## Zn2AgMo [P4/mmm, tetragonal]
PET-OMat-S (machine-learned potential) results
elastic tensor component C11: 239.9 GPa
elastic tensor component C12: 64.03 GPa
elastic tensor component C13: 86.64 GPa
elastic tensor component C33: 152.0 GPa
elastic tensor component C44: 59.04 GPa